First-principles data

r2SCAN meta-GGA run on La2NiCdO6 (space group R-3), R-3 order with 50% unlike pairs finished: density ρ = 7.022 g/cc, mean NN distance = 2.028 angstrom, lattice constant a = 5.764 angstrom, unit-cell edge length c = 26.87 angstrom
r2SCAN meta-GGA run on Cu2ZnGeSTe3 (space group Aem2) finished: density ρ = 5.657 g/cc, mean NN distance = 2.405 angstrom, lattice constant a = 8.252 angstrom, unit cell dimension b = 8.363 angstrom, unit-cell edge length c = 11.57 angstrom
DFT (PBEsol) run on NaPrRuH₆ (space group F-43m) finished: density ρ = 5.040 g/cc, mean NN distance = 1.885 angstrom, lattice constant a = 7.095 angstrom, avg. NN distance at the Pr site (12 neighbors) = 2.509 angstrom
DFT (PBEsol) run on HfTaCoSi₂ (space group I-4m2) finished: density ρ = 10.32 g/cc, mean NN distance = 2.484 angstrom, lattice constant a = 3.614 angstrom, unit-cell edge length c = 11.69 angstrom, avg. NN distance at the Ta site (8 neighbors) = 2.796 angstrom
DFT (PBEsol) run on Sr₂Ba₂Mg₂P₂BiSb (space group Cm) finished: density ρ = 4.647 g/cc, mean NN distance = 2.883 angstrom, lattice constant a = 16.75 angstrom, unit cell dimension b = 4.517 angstrom, unit-cell edge length c = 8.418 angstrom, β angle of the conventional unit cell = 90.48 deg
r2SCAN meta-GGA run on Sc₅TiRu₈In₂ (space group P2/m) finished: density ρ = 8.475 g/cc, mean NN distance = 2.699 angstrom, lattice constant a = 7.761 angstrom, unit cell dimension b = 4.500 angstrom, unit-cell edge length c = 7.809 angstrom, β angle of the conventional unit cell = 109.7 deg
r2SCAN+D3(BJ) run on C₁₂H₁₄Cl₂P₂O₈ (space group P-1) finished: density ρ = 1.730 g/cc, mean NN distance = 1.212 angstrom, lattice constant a = 5.825 angstrom, unit cell dimension b = 7.002 angstrom, unit-cell edge length c = 10.38 angstrom, avg. NN distance at the P site (3 neighbors) = 1.717 angstrom
r2SCAN meta-GGA run on VNi4S4 (space group I-42m) finished: density ρ = 5.073 g/cc, mean NN distance = 2.198 angstrom, lattice constant a = 5.161 angstrom, unit-cell edge length c = 10.17 angstrom, avg. NN distance at the V site (10 neighbors) = 2.445 angstrom